First-principles data

Na3VO4·3H2O in R3, No. 146 / DFT-HSE06 / calculated Eg^dir 5.73 eV / calculated Eg (with SOC) 5.71 eV
C16H13ClFN3O2S in P-1, No. 2 / r²SCAN+rVV10 / energy above hull (E_hull) 350 meV atom⁻¹ / cohesive energy 4.96 eV atom⁻¹ / density ρ 1.59 g/cm^3